Calculated properties

## ZnSnGeO5 in C2/c
vdW-DF-cx results
remark: doubtful
hole effective mass (harmonic mean over directions): 2.277 m₀

## wurtsalt ZnZrN2 in P3m1
DFT-PBEsol results
hole effective mass (harmonic mean over directions): 0.456 m₀
Hill shear modulus: 85.80 GPa
Hill Young's modulus E_H: 224.3 GPa
single-crystal elastic constant C11: 365.3 GPa
single-crystal elastic constant C12: 132.6 GPa